| formula | symmetry | system | method | remark | surface energy [J/m2] |
|---|---|---|---|---|---|
| (1-11)-oriented VBe₁₅O₁₆ surface | No. 1 | - | r2SCAN | - | 1.19 |
| Ni2V2O7 | P21/c | (100) surface | r2SCAN | - | 0.85 |
| (10-10)-oriented HfNi₂Sb surface | No. 194 | spin-restricted | r2SCAN | - | 1.75 |
| Zr2Al3 | Cmmm | (111) surface | r2SCAN | - | 1.63 |
| Sc6GeS3 | P21/m | (20-1) surface | r2SCAN | - | 0.97 |
| (010)-oriented VAg₂₄Sb₇S₃₂ surface | No. 8 | - | r2SCAN | perhaps lowered by a distortion | 0.39 |
| (0001)-oriented Hf₃Mg₅ surface | No. 187 | - | r2SCAN | - | 0.77 |
| (31-2)-oriented Pd₅Tb₂Ge₂ surface | No. 12 | - | r2SCAN | - | 1.19 |